the reaction AlH3(N(CH3)3)* → AlH3* + N(CH3)3* on Ru(0001) precovered with 3.1 Me-amd per nm², 1.59 nm² cell, Me-amd: N,N'-dimethylacetamidinate by harmonic transition-state theory on rev-vdW-DF2 (remark: this method missed its lab check on clean surfaces' barriers; the barrier may be too high, as the path starts above the reactants' lowest state; may be too fast, as any rise to the separated fragments isn't counted) -> log10 of the rate constant of the forward reaction in s⁻¹ at 200 °C 5.9, log10 of the rate constant of the forward reaction in s⁻¹ at 300 °C 7.2, log10 of the rate constant of the forward reaction in s⁻¹ at 400 °C 8.2, log10 of the reactive sticking coefficient at 300 °C, neglecting site blocking by the layer 0.0
Ir(CH2CHCHCH2)(ads) → Ir(ads) + CH2CHCHCH2(ads) on Ir(100) by harmonic transition-state theory on optB88-vdW//rev-vdW-DF2 (remark: the same calculation in rev-vdW-DF2 missed its lab check on barriers) -> log10 of the rate constant of the forward reaction in s⁻¹ at 200 °C 2.9, log10 of the rate constant of the forward reaction in s⁻¹ at 300 °C 4.6, log10 of the rate constant of the forward reaction in s⁻¹ at 400 °C 5.9, log10(k_rev/s⁻¹) at 300 °C, per site at unit coverages 3.9
the reaction Rh(cod)(Cp)* + H* → Rh(cod)* + CpH* on Rh(111) precovered with 10.2 H per nm², 1.57 nm² cell, cod: 1,5-cyclooctadiene by harmonic transition-state theory on optB88-vdW//rev-vdW-DF2 (remark: the same calculation in rev-vdW-DF2 missed its lab check on clean surfaces' barriers; a lower path may have been missed; only an estimate, as no saddle converged; may be too fast, as any rise to the separated fragments isn't counted) -> common logarithm of the rate constant of the forward reaction in s⁻¹ per site, at 200 °C and unit coverages 3.4, common logarithm of the rate constant of the forward reaction in s⁻¹ per site, at 300 °C and unit coverages 5.0, common logarithm of the rate constant of the forward reaction in s⁻¹ per site, at 400 °C and unit coverages 6.1